First-principles data

With SevenNet-0 (machine-learned potential), we obtain for N-site B (B_N) in ULiN2 (I4_1/amd) (1 in 16) a substitution energy E_sub of 4.3 eV.
With PET-OMat-S (machine-learned potential), we obtain for Zn-site Al (Al_Zn) in ZnMg2BN3 (P6_3/mmc) (1 in 6) a substitution energy E_sub of -1.7 eV.